First-principles data

Q: What does HSE06 hybrid DFT give for W on the vanadium site in alpha-Cu<sub>3</sub>V<sub>2</sub>O<sub>8</sub> (P-1, no. 2) (substitution level 1/4) (remark: doubtful: it includes the strain energy of another functional's geometry)?
A: The substitution energy E<sub>sub</sub> is 1.8 eV.

Q: What does MACE-MPA-0 (machine-learned potential) give for MoRh<sub>2</sub>Al (P4/mmm, no. 123)?
A: The formation enthalpy is -0.6 eV atom⁻¹.

Task: estimate the r2SCAN+D3(BJ) result for a neutral Hf self-interstitial in MgHfO<sub>3</sub> (R-3, no. 148) (40-atom simulation cell) (remark: doubtful: differences from other cells or methods may come from unequal k-meshes, smearings or other settings).
Answer: largest atomic spin magnetic moment 0.482 μ_B

Q: What does PBEsol+DMFT give for the YFeF<sub>6</sub> (100) surface (C2/m, no. 12) (10.5 Å thick)?
A: The long-time d-shell moment in the paramagnet (maximum over sites) is 4.812 μ_B and the instantaneous d-shell moment (maximum over sites) is 4.830 μ_B.

Task: estimate the HSE06 hybrid DFT result for a neutral O interstitial in TaPd6Al (P4/mmm) (32-atom cell, from the pure elements) (remark: doubtful: it includes the strain energy of another functional's geometry).
Answer: formation energy E<sub>f</sub> 0.1 eV

Q: What does HSE06 hybrid DFT give for the Cs<sub>2</sub>Ga<sub>2</sub>As<sub>2</sub>O (110) surface (C2/m, no. 12) (3.8 Å thick)?
A: The calculated band gap E<sub>g</sub> is 2.0 eV.

Task: estimate the HSE06 hybrid DFT result for a neutral N monovacancy (site 2 of 5) in Zr<sub>5</sub>V<sub>2</sub>C<sub>2</sub>N<sub>5</sub> (P1, no. 1) (28-atom simulation cell) (remark: doubtful: the cells may differ in a second way, such as a distortion that only some of them made, so their differences needn't come from the stated change).
Answer: density of states within about 0.4 eV of the Fermi energy 0.279 states/eV per atom

Q: What does DFT (PBEsol) give for a neutral Zr monovacancy (site 2 of 2) in ZrCuAl (P-6m2, no. 187) (36-atom simulation cell)?
A: The density of states within about 0.4 eV of the Fermi energy is 0.701 states/eV per atom.

Task: estimate the rev-vdW-DF2 result for the Ti<sub>2</sub>MoAl (110) surface (P4/mmm, no. 123) (9.1 Å thick).
Answer: work function φ 4.8 eV

Q: What does PBEsol+DMFT give for the Fe<sub>5</sub>Ir (010) surface (Cmmm, no. 65) (4.3 Å thick)?
A: The long-time d-shell moment in the paramagnet (maximum over sites) is 2.800 μ_B and the instantaneous d-shell moment (maximum over sites) is 2.930 μ_B.

Q: What does DFT-LDA give for the BaS<sub>3</sub> (100) surface (Aea2, no. 41) (10.3 Å thick)?
A: The E<sub>vac</sub> − E<sub>CBM</sub> is 3.5 eV.

Q: What does HSE06+D3(BJ) give for a neutral Se monovacancy (site 2 of 5) in ordered Zr<sub>0.2</sub>Ti<sub>0.8</sub>Se<sub>2</sub> (P-3m1, no. 164) (45-atom simulation cell)?
A: The density of states within about 0.4 eV of the Fermi energy is 0.277 states/eV per atom.

Task: estimate the r2SCAN meta-GGA result for TaNi<sub>3</sub>Al<sub>2</sub> (P4/mmm, no. 123).
Answer: density of states within about 0.4 eV of the Fermi energy 0.639 states/eV per atom

Task: estimate the HSE06 hybrid DFT result for Pt on the Rh site in V<sub>6</sub>RhCu (Pm-3, no. 200) (substitution level 1/4).
Answer: substitution energy E<sub>sub</sub> -0.4 eV

Task: estimate the r2SCAN meta-GGA result for the Ga<sub>2</sub>Ti<sub>2</sub>O<sub>7</sub> (010) surface (P2<sub>1</sub>/c, no. 14) (14.7 Å thick).
Answer: VBM depth below vacuum 7.6 eV

Q: What does r2SCAN meta-GGA give for the CaYRh<sub>2</sub> (110) surface (P4/mmm, no. 123) (4.8 Å thick)?
A: The surface energy σ is 1.2 J/m².